Computed values

Sr2HgS3 in Fdd2, no. 43 by r²SCAN -> energy separation to the next conduction band at the CBM 0.50 eV, closest approach in energy of the top valence band to the next lower band around the VBM 0.00 eV, minimum eigenvalue of the hole effective-mass tensor 0.71 m_0, hole effective mass in the heaviest direction 1.62 m_0, absolute VBM offset between spin channels 0.00 eV, VB1–VB2 splitting at the VBM 0.19 eV
LiHgAsO4 in Pnma, no. 62 by r²SCAN -> energy separation to the next conduction band at the CBM 1.71 eV, closest approach in energy of the top valence band to the next lower band around the VBM 0.00 eV, minimum eigenvalue of the hole effective-mass tensor 0.69 m_0, hole effective mass in the heaviest direction 16.07 m_0, absolute VBM offset between spin channels 0.00 eV, VB1–VB2 splitting at the VBM 0.05 eV
SrSc2O4 in Cmcm, no. 63 by r²SCAN+rVV10 -> energy separation to the next conduction band at the CBM 0.49 eV, closest approach in energy of the top valence band to the next lower band around the VBM 0.00 eV, minimum eigenvalue of the hole effective-mass tensor 1.75 m_0, hole effective mass in the heaviest direction 10.13 m_0, absolute VBM offset between spin channels 0.00 eV, VB1–VB2 splitting at the VBM 0.07 eV
Cu7AsS6 in P213 by r²SCAN -> energy separation to the next conduction band at the CBM 1.41 eV, closest approach in energy of the top valence band to the next lower band around the VBM 0.00 eV, minimum eigenvalue of the hole effective-mass tensor 6.34 m_0, hole effective mass in the heaviest direction 6.34 m_0, absolute VBM offset between spin channels 0.00 eV, VB1–VB2 splitting at the VBM 0.02 eV
NaScSnO4 in Pmc21, no. 26 by r²SCAN+rVV10 -> energy separation to the next conduction band at the CBM 1.03 eV, closest approach in energy of the top valence band to the next lower band around the VBM 0.00 eV, minimum eigenvalue of the hole effective-mass tensor 3.40 m_0, hole effective mass in the heaviest direction 23.94 m_0, absolute VBM offset between spin channels 0.00 eV, VB1–VB2 splitting at the VBM 0.11 eV
Cu3Ta7O19 in P63/m, no. 176 by r²SCAN -> energy separation to the next conduction band at the CBM 0.44 eV, closest approach in energy of the top valence band to the next lower band around the VBM 0.00 eV, minimum eigenvalue of the hole effective-mass tensor 3.10 m_0, hole effective mass in the heaviest direction 8.07 m_0, absolute VBM offset between spin channels 0.00 eV, VB1–VB2 splitting at the VBM 0.00 eV
PrCrO3 in Pnma by r²SCAN+rVV10 -> energy separation to the next conduction band at the CBM 0.07 eV, closest approach in energy of the top valence band to the next lower band around the VBM 0.00 eV, minimum eigenvalue of the hole effective-mass tensor 4.23 m_0, hole effective mass in the heaviest direction 5.06 m_0, absolute VBM offset between spin channels 0.00 eV, VB1–VB2 splitting at the VBM 0.00 eV
alpha-Ga4GeO8 by r²SCAN+rVV10 -> energy separation to the next conduction band at the CBM 2.87 eV, closest approach in energy of the top valence band to the next lower band around the VBM 0.20 eV, minimum eigenvalue of the hole effective-mass tensor 3.46 m_0, hole effective mass in the heaviest direction 20.61 m_0, absolute VBM offset between spin channels 0.00 eV, VB1–VB2 splitting at the VBM 0.61 eV